Calculated properties

We ran r²SCAN+rVV10 on the reaction Ti-O + CH3OH → Ti-OCH3 + H-O of one molecule with one Ti-O bond in amorphous TiO2 (at one 1.84 Å bond picked for a low transition state, with the attacked Ti bonded to 6 O, and the leaving O to 2 Ti at an angle of 101° to the bond, with the molecule beside it, before it reacts) (remark: a learned potential made the glass; other bonds change too) and found that its net atomic charge on the attacked Ti (Bader) is 2.32 e, its net atomic charge of the leaving O from Bader analysis is -1.12 e, its AIM charge on the oxygen atom from the reactant molecule is -1.17 e and its QTAIM charge of the transferred H atom is 0.65 e.